First-principles data

[r2SCAN] PdAgAu (#65): calculated E_g = 0.00 eV
[DD-r2SCANH with spin-orbit coupling] BiVTeO6 (P21212): calculated E_g = 2.47 eV
[HSE06] ZrSnO4 (#29): calculated E_g = 4.60 eV
[an optimally tuned hybrid] La5NdAl6O18 (#150) (remark: 4f levels left out): calculated E_g = 6.20 eV
[HSE06] K2ZnSn (#63): calculated E_g = 0.57 eV
[r2SCAN] Na5C8S2 (#44): calculated E_g = 0.00 eV
[HSE06] (NO2)(SO3F) (#160): calculated E_g = 2.98 eV
[HSE06] BiNbO4 (#15): calculated E_g = 3.71 eV [lab value: BiNbO4 (phase not stated): band gap = 3.5 eV]